First-principles data

When the gas-phase dissociative electron attachment e⁻ + TiF3(NH2) → TiF3⁻ + NH2 is calculated with CCSD(T)//ωB97X-D3(BJ) (remark: not checked against measurements; spin-contaminated), the thermochemical onset at 0 K is 2.64 eV.
We ran CCSD(T)//ωB97X-D3(BJ) on the dipolar dissociation (DD) channel e⁻ + SOBr2 → O⁻ + [SBr2]⁺ + e⁻ (gas phase) (remark: not checked against measurements) and found that its thermochemical onset at 0 K is 11.95 eV.
We ran CCSD(T)//ωB97X-D3(BJ) on the dipolar dissociation (DD) channel e⁻ + C2H5I → I⁻ + [C2H5]⁺ + e⁻ (gas phase) (parent molecule: iodoethane) (remark: not checked against measurements) and found that its thermochemical onset at 0 K is 7.46 eV.
We ran B2GP-PLYP-D3(BJ)//ωB97X-D3(BJ) on the gas-phase dissociative ionization e⁻ + mmp → CH3OCH2C(CH3)2⁺ + O + 2 e⁻ (parent molecule: 1-methoxy-2-methyl-2-propoxyl radical) (remark: not checked against measurements) and found that its thermochemical onset at 0 K is 10.43 eV.
We ran PBE0-D3(BJ)//ωB97X-D3(BJ) on the ZrF3(OH2)⁺ + F + 2e⁻ channel in electron ionization of gaseous ZrF4(OH2) (remark: not checked against measurements) and found that its thermochemical onset at 0 K is 12.83 eV.
When the gas-phase dissociative ionization e⁻ + GeMe(vinyl) → Ge(vinyl)⁺ + CH3 + 2 e⁻ is calculated with CCSD(T)//ωB97X-D3(BJ) (remark: not checked against measurements), the thermochemical onset at 0 K is 9.64 eV.
We ran PBE0-D3(BJ)//ωB97X-D3(BJ) on the gas-phase dissociative electron attachment e⁻ + SiH2(NMe2) → SiH2⁻ + NMe2 (remark: not checked against measurements) and found that its thermochemical onset at 0 K is 1.83 eV.
When the gas-phase dissociative electron attachment e⁻ + CF3CF2CH3 → CH3CF2CF2⁻ (as loosely held pieces) + F (parent molecule: 1,1,1,2,2-pentafluoropropane) is calculated with PBE0-D3(BJ)//ωB97X-D3(BJ) (remark: not checked against measurements), the thermochemical onset at 0 K is 3.80 eV.
When the gas-phase dissociative electron attachment e⁻ + CHFI → CHI + F⁻ is calculated with CCSD(T)//ωB97X-D3(BJ) (remark: not checked against measurements; a ground state's spin is unsure; spin-contaminated), the thermochemical onset at 0 K is 1.41 eV.
We ran r2SCAN-D4//ωB97X-D3(BJ) on the gas-phase dissociative electron attachment e⁻ + SiCpH2 → SiH2⁻ + Cp (remark: not checked against measurements) and found that its thermochemical onset at 0 K is 0.87 eV.
We ran ωB97M-V//ωB97X-D3(BJ) on the gas-phase dissociative electron attachment e⁻ + MoO2Cl(OMe) → MoOCl(OMe) + O⁻ (remark: not checked against measurements; unsure, as CCSD(T) disagrees) and found that its thermochemical onset at 0 K is 4.56 eV.
We ran PBE0-D3(BJ)//ωB97X-D3(BJ) on SnH⁻ formation through loss of neutral CF3 in DEA to gaseous SnH(CF3) (remark: not checked against measurements) and found that its thermochemical onset at 0 K is 1.01 eV.